Calculations on the gas-phase reaction Ga(OAc) → Ga + OAc with a collision-limit estimate on ωB97M-V//PBE0-D3(BJ) (remark: not checked against measurements) yield a maximum possible log10 k∞ at 200 °C, k∞ in s⁻¹ of -34.4, a maximum possible log10 k∞ at 300 °C, k∞ in s⁻¹ of -25.5 and a maximum possible log10 k∞ at 400 °C, k∞ in s⁻¹ of -19.3.
With a collision-limit estimate on r²SCAN-D4//PBE0-D3(BJ), we obtain for the gas-phase reaction [V(OMe)4]2 → 2 V(OMe)4 (remark: not checked against measurements; a ground state's spin is unsure) a maximum possible log10 k∞ at 200 °C, k∞ in s⁻¹ of 10.2, a maximum possible log10 k∞ at 300 °C, k∞ in s⁻¹ of 11.9 and a maximum possible log10 k∞ at 400 °C, k∞ in s⁻¹ of 13.0.
Calculations on the gas-phase reaction HfFCl3 → HfCl3 + F with a collision-limit estimate on PBE0-D3(BJ) (remark: not checked against measurements) yield a maximum possible log10 k∞ at 200 °C, k∞ in s⁻¹ of -54.2, a maximum possible log10 k∞ at 300 °C, k∞ in s⁻¹ of -41.8 and a maximum possible log10 k∞ at 400 °C, k∞ in s⁻¹ of -33.1.
Calculations on the gas-phase reaction Ir(acac)(cod) → Ir(acac) + cod (acac: acetylacetonato, cod: 1,5-cyclooctadiene) with a collision-limit estimate on ωB97M-V//PBE0-D3(BJ) (remark: not checked against measurements) yield a maximum possible log10 k∞ at 200 °C, k∞ in s⁻¹ of -31.8, a maximum possible log10 k∞ at 300 °C, k∞ in s⁻¹ of -22.7 and a maximum possible log10 k∞ at 400 °C, k∞ in s⁻¹ of -16.2.
With a collision-limit estimate on ωB97M-V//PBE0-D3(BJ), we obtain for the gas-phase reaction CoCl2(SMe2) → CoCl2 + Me2S (remark: not checked against measurements) a maximum possible log10 k∞ at 200 °C, k∞ in s⁻¹ of 6.8, a maximum possible log10 k∞ at 300 °C, k∞ in s⁻¹ of 8.5 and a maximum possible log10 k∞ at 400 °C, k∞ in s⁻¹ of 9.7.
Calculations on the gas-phase reaction BHMe2 → BHMe + Me with a collision-limit estimate on PBE0-D3(BJ) (remark: not checked against measurements) yield a maximum possible log10 k∞ at 200 °C, k∞ in s⁻¹ of -29.0, a maximum possible log10 k∞ at 300 °C, k∞ in s⁻¹ of -20.8 and a maximum possible log10 k∞ at 400 °C, k∞ in s⁻¹ of -14.9.
Calculations on the gas-phase reaction [LuH3]2 → 2 LuH3 with a collision-limit estimate on CCSD(T)//PBE0-D3(BJ) (remark: not checked against measurements) yield a maximum possible log10 k∞ at 200 °C, k∞ in s⁻¹ of -9.4, a maximum possible log10 k∞ at 300 °C, k∞ in s⁻¹ of -4.4 and a maximum possible log10 k∞ at 400 °C, k∞ in s⁻¹ of -0.9.
Calculations on the gas-phase reaction TeCl(OEt) → TeCl + OEt with a collision-limit estimate on ωB97M(2)//PBE0-D3(BJ) (remark: not checked against measurements; spin-orbit coupling is treated only roughly) yield a maximum possible log10 k∞ at 200 °C, k∞ in s⁻¹ of -6.7, a maximum possible log10 k∞ at 300 °C, k∞ in s⁻¹ of -2.3 and a maximum possible log10 k∞ at 400 °C, k∞ in s⁻¹ of 0.8.
Calculations on the gas-phase reaction ZrPh(NMe2)3 → Zr(NMe2)3 + Ph with a collision-limit estimate on ωB97M(2)//PBE0-D3(BJ) (remark: not checked against measurements) yield a maximum possible log10 k∞ at 200 °C, k∞ in s⁻¹ of -21.1, a maximum possible log10 k∞ at 300 °C, k∞ in s⁻¹ of -14.1 and a maximum possible log10 k∞ at 400 °C, k∞ in s⁻¹ of -9.2.
Calculations on the gas-phase reaction TiCp(NH2)3 → TiCp(NH2)2 + NH2 with a collision-limit estimate on ωB97M(2)//PBE0-D3(BJ) (remark: not checked against measurements) yield a maximum possible log10 k∞ at 200 °C, k∞ in s⁻¹ of -16.1, a maximum possible log10 k∞ at 300 °C, k∞ in s⁻¹ of -9.9 and a maximum possible log10 k∞ at 400 °C, k∞ in s⁻¹ of -5.6.
Calculations on the gas-phase reaction SiH3(hfac) → SiH3 + hfac (hfac: hexafluoroacetylacetonato) with a collision-limit estimate on r²SCAN-D4//PBE0-D3(BJ) (remark: not checked against measurements) yield a maximum possible log10 k∞ at 200 °C, k∞ in s⁻¹ of -22.3, a maximum possible log10 k∞ at 300 °C, k∞ in s⁻¹ of -15.0 and a maximum possible log10 k∞ at 400 °C, k∞ in s⁻¹ of -9.9.
Calculations on the gas-phase reaction SnCl3(OAc) → SnCl3 + OAc with a collision-limit estimate on PBE0-D3(BJ) (remark: not checked against measurements) yield a maximum possible log10 k∞ at 200 °C, k∞ in s⁻¹ of -16.5, a maximum possible log10 k∞ at 300 °C, k∞ in s⁻¹ of -10.2 and a maximum possible log10 k∞ at 400 °C, k∞ in s⁻¹ of -5.7.
With a collision-limit estimate on CCSD(T)//PBE0-D3(BJ), we obtain for the gas-phase reaction SiCl(NMe2)3 → Si(NMe2)3 + Cl (remark: not checked against measurements) a maximum possible log10 k∞ at 200 °C, k∞ in s⁻¹ of -37.1, a maximum possible log10 k∞ at 300 °C, k∞ in s⁻¹ of -27.6 and a maximum possible log10 k∞ at 400 °C, k∞ in s⁻¹ of -21.0.
With a collision-limit estimate on r²SCAN-D4//PBE0-D3(BJ), we obtain for the gas-phase reaction CrF3 → CrF2 + F (remark: not checked against measurements) a maximum possible log10 k∞ at 200 °C, k∞ in s⁻¹ of -34.7, a maximum possible log10 k∞ at 300 °C, k∞ in s⁻¹ of -25.7 and a maximum possible log10 k∞ at 400 °C, k∞ in s⁻¹ of -19.3.
With a collision-limit estimate on r²SCAN-D4//PBE0-D3(BJ), we obtain for the gas-phase reaction AlEt3(PH3) → AlEt3 + PH3 (remark: not checked against measurements; at the collision or kT/h limit) a maximum possible log10 k∞ at 400 °C, k∞ in s⁻¹ of 13.1.
With a collision-limit estimate on CCSD(T)//PBE0-D3(BJ), we obtain for the gas-phase reaction TiCl3(acac) → TiCl2(acac) + Cl (acac: acetylacetonato) (remark: not checked against measurements) a maximum possible log10 k∞ at 200 °C, k∞ in s⁻¹ of -16.0, a maximum possible log10 k∞ at 300 °C, k∞ in s⁻¹ of -10.3 and a maximum possible log10 k∞ at 400 °C, k∞ in s⁻¹ of -6.3.
Calculations on the gas-phase reaction YCp3(NH3) → YCp3 + NH3 with a collision-limit estimate on ωB97M(2)//PBE0-D3(BJ) (remark: not checked against measurements) yield a maximum possible log10 k∞ at 200 °C, k∞ in s⁻¹ of 8.6, a maximum possible log10 k∞ at 300 °C, k∞ in s⁻¹ of 10.0 and a maximum possible log10 k∞ at 400 °C, k∞ in s⁻¹ of 11.0.
Calculations on the gas-phase reaction RuCpI(CO)2 → RuI(CO)2 + Cp with a collision-limit estimate on ωB97M-V//PBE0-D3(BJ) (remark: not checked against measurements) yield a maximum possible log10 k∞ at 200 °C, k∞ in s⁻¹ of -19.9, a maximum possible log10 k∞ at 300 °C, k∞ in s⁻¹ of -12.7 and a maximum possible log10 k∞ at 400 °C, k∞ in s⁻¹ of -7.7.
Calculations on the gas-phase reaction Zn(acac)2(NHMe2) → Zn(acac)2 + HNMe2 (acac: acetylacetonato) with a collision-limit estimate on PBE0-D3(BJ) (remark: not checked against measurements) yield a maximum possible log10 k∞ at 200 °C, k∞ in s⁻¹ of 12.4.
With a collision-limit estimate on CCSD(T)//PBE0-D3(BJ), we obtain for the gas-phase reaction [Y(SMe)3]2 → 2 Y(SMe)3 (remark: not checked against measurements) a maximum possible log10 k∞ at 200 °C, k∞ in s⁻¹ of -14.2, a maximum possible log10 k∞ at 300 °C, k∞ in s⁻¹ of -8.4 and a maximum possible log10 k∞ at 400 °C, k∞ in s⁻¹ of -4.3.
Calculations on the gas-phase reaction PMeCl2 → PCl2 + Me with a collision-limit estimate on CCSD(T)//PBE0-D3(BJ) (remark: not checked against measurements) yield a maximum possible log10 k∞ at 200 °C, k∞ in s⁻¹ of -13.8, a maximum possible log10 k∞ at 300 °C, k∞ in s⁻¹ of -8.2 and a maximum possible log10 k∞ at 400 °C, k∞ in s⁻¹ of -4.3.
Calculations on the gas-phase reaction Nb(nPr)F4 → NbF4 + nPr with a collision-limit estimate on ωB97M(2)//PBE0-D3(BJ) (remark: not checked against measurements) yield a maximum possible log10 k∞ at 200 °C, k∞ in s⁻¹ of -4.9, a maximum possible log10 k∞ at 300 °C, k∞ in s⁻¹ of -0.5 and a maximum possible log10 k∞ at 400 °C, k∞ in s⁻¹ of 2.5.
With a collision-limit estimate on ωB97M(2)//PBE0-D3(BJ), we obtain for the gas-phase reaction HfPh4 → HfPh3 + Ph (remark: not checked against measurements) a maximum possible log10 k∞ at 200 °C, k∞ in s⁻¹ of -23.1, a maximum possible log10 k∞ at 300 °C, k∞ in s⁻¹ of -15.5 and a maximum possible log10 k∞ at 400 °C, k∞ in s⁻¹ of -10.2.
With a collision-limit estimate on ωB97M(2)//PBE0-D3(BJ), we obtain for the gas-phase reaction YCl3(AsH3) → YCl3 + AsH3 (remark: not checked against measurements) a maximum possible log10 k∞ at 200 °C, k∞ in s⁻¹ of 8.6, a maximum possible log10 k∞ at 300 °C, k∞ in s⁻¹ of 10.1 and a maximum possible log10 k∞ at 400 °C, k∞ in s⁻¹ of 11.1.